LaW4B4 (P42/n) by r2SCAN -> magnetic moment per atom 0.00 Bohr magnetons per atom
Ba₃NF₃ (No. 11) by the study of doping limits (r²SCAN, against HSE06's band edges) -> E_F − E_V at the p-type doping limit 1.09 eV
CaY3Sb4S12 (Pm), (10-1) surface by PET-MAD, on structures that it relaxed and DFT didn't (remark: on the first side of (10−1), O next to Ca, H to S) -> MLIP activation barrier E_a for dissociation of adsorbed H₂O at MLIP-optimized geometries 0.42 eV, H₂O dissociation TS energy from a machine-learning potential on structures it optimized -0.61 eV, dissociative adsorption energy of H₂O with fragments on neighboring sites, relaxed and evaluated with a machine-learned potential -0.93 eV
FePt₄ (No. 87), (231) surface by r2SCAN -> work function φ 5.15 eV
CaNi₂O₅ (No. 2) by r²SCAN+U+rVV10 -> average surface energy of the equilibrium crystal shape 1.60 J/m², Wulff area ratio A_{hkl}/A_total for the dominant form 21 %, flatness of the minimum-surface-energy crystal shape 1.17, elongation of the Wulff shape 1.16, Wulff shape sphericity Ψ 0.90, formation energy ΔE_f for a 5 nm crystallite -1.277 eV/atom
Sr₂La₂As₃ (No. 166) by r²SCAN+rVV10 -> bulk modulus K 30 GPa
GdInTeO₆ (No. 150) by BEEF-vdW -> formation energy -1.95 eV/atom
Ta₃V₁₄S₃₂ (No. 164) by r2SCAN -> average surface energy of the equilibrium crystal shape 0.27 J/m², Wulff area ratio A_{hkl}/A_total for the dominant form 47 %, flatness of the minimum-surface-energy crystal shape 1.84, elongation of the Wulff shape 1, Wulff shape sphericity Ψ 0.87, formation energy ΔE_f for a 5 nm crystallite -1.060 eV/atom